clean Si(111)-2×2 with adatoms, band of the symmetric Si-H stretch of SiH3 bonded to Si (one mode per cell) at the reacting site after the step SiH4(g) → SiH3* + H* (at an adatom and the nearest rest atom (bare Si and bare Si)), A_cell = 1.5 nm²; r2SCAN+rVV10 (remark: the product may have lower forms); harmonic wavenumber: 2190 cm-1; anharmonic wavenumber (Morse estimate): 2112 cm-1; harmonic wavenumber with D in place of H: 1557 cm-1
gas-phase reaction Si(iPr)4 → Si(iPr)3 + iPr; CCSD(T)//PBE0-D3(BJ); bond dissociation enthalpy at 298 K: 344.6 kJ/mol
pyrrole adsorbed on β-Si3N4(0001) with 6.0 NH2 and 6.0 NH per nm², adsorbed as the whole molecule, 0.67 per square nanometre; r2SCAN+rVV10; deformation energy of the surface: 0.05 eV; deformation energy of the adsorbate: 0.01 eV; interaction energy of the deformed adsorbate and surface: -0.62 eV; nonlocal dispersion term of the adsorption energy: -0.24 eV
otherwise H-covered Si(110), reaction Si2H5* + H* → SiH2* + SiH4(g) (elimination from an adsorbed fragment; the group's SiH3 leaves with the other site's H, and its Si atom bonds to that site) at two bonded surface atoms (Ge-Si2H5 and Ge-H), 1.25 nm² cell; HSE06-D3(BJ)//r2SCAN+rVV10 with a ωB97M-V cluster correction (remark: not checked against measurements; a lower path may exist); activation barrier: 2.68 eV; reverse barrier (from the adsorbed products): 1.23 eV
amorphous Al2O3 surface bearing 7.2 OH groups per nm², reaction [C2H5O]* + Mo(NtBu)2(NMe2)2 → NMe2* + [C2H5O]Mo(NtBu)2(NMe2) (Mo(NtBu)2(NMe2)2 = bis(tert-butylimido)bis(dimethylamido)molybdenum) at a full inhibitor layer of ethanol (bound by EtOH + OH* → C2H5O* + H2O; 5.4 per nm²), less one molecule per cell,, slab cell with a surface area of 1.11 nm²; HSE06-D3(BJ)//r2SCAN+rVV10 (remark: not checked against measurements; crowded by its periodic images; from a constrained structure, not a true saddle; one patch of a glass that a learned potential made; the constraint may raise the top; the slab has a lower form); activation barrier (from the adsorbed state): 2.02 eV
gas-phase DI channel e⁻ + GaFI2 → 2e⁻ + GaI2⁺ + F; B2GP-PLYP-D3(BJ)//ωB97X-D3(BJ) (remark: not checked against measurements); thermochemical threshold energy at 0 K: 12.34 eV
a-SiO2 with surface OH (rearranged structure) after OH → F exchange at 0.7 sites/nm², A = 1.45 nm² per surface cell; r2SCAN+rVV10 (remark: one patch of a glass that a learned potential made); mean Bader charge before the modification (surface Si bonded to 1 F of the added atoms): 3.35 e; mean Bader charge after the modification (surface Si bonded to 1 F of the added atoms): 3.37 e; mean length of the intact back bonds to O before the modification (surface Si bonded to 1 F of the added atoms): 1.634 Å; mean length of the intact back bonds to O after the modification (surface Si bonded to 1 F of the added atoms): 1.624 Å
gas-phase reaction PH2(NCO) → PH + HNCO; PBE0-D3(BJ) (remark: not checked against measurements); reaction enthalpy at 298 K: 206.9 kJ/mol; reaction entropy at 298 K and 1 bar: 139 J/(mol K)